Within DFT (LDA), 8-layer 3R-MoS$_{2}$ (AbA BcB CaC AbA BcB CaC AbA BcB) (bottom-up stacking notation, uppercase anions) (remark: not checked against measurements) is found to have a spacing between the facing atomic planes of layers 1 and 2 (from the bottom) of 2.893 Å, a spacing between the facing atomic planes of layers 2 and 3 (from the bottom) of 2.894 Å, a spacing between the facing atomic planes of layers 3 and 4 (from the bottom) of 2.895 Å, a spacing between the facing atomic planes of layers 4 and 5 (from the bottom) of 2.894 Å, a spacing between the facing atomic planes of layers 5 and 6 (from the bottom) of 2.895 Å and a spacing between the facing atomic planes of layers 6 and 7 (from the bottom) of 2.894 Å.
Within rev-vdW-DF2, a 5-layer stack of WSe2 in AbA CaC AbA CaC AcA stacking (bottom-up stacking notation, uppercase anions) (remark: not checked against measurements) is found to have a spacing between the facing atomic planes of layers 1 and 2 (from the bottom) of 3.187 Å, a spacing between the facing atomic planes of layers 2 and 3 (from the bottom) of 3.186 Å, a spacing between the facing atomic planes of layers 3 and 4 (from the bottom) of 3.186 Å and a spacing between the facing atomic planes of layers 4 and 5 (from the bottom) of 3.178 Å.
Within DFT (LDA), a 5-layer stack of WS2 in AbA BcB CaC AcA CaC stacking (bottom-up stacking notation, uppercase anions) (remark: not checked against measurements) is found to have a spacing between the facing atomic planes of layers 1 and 2 (from the bottom) of 2.936 Å, a spacing between the facing atomic planes of layers 2 and 3 (from the bottom) of 2.940 Å, a spacing between the facing atomic planes of layers 3 and 4 (from the bottom) of 2.952 Å and a spacing between the facing atomic planes of layers 4 and 5 (from the bottom) of 2.949 Å.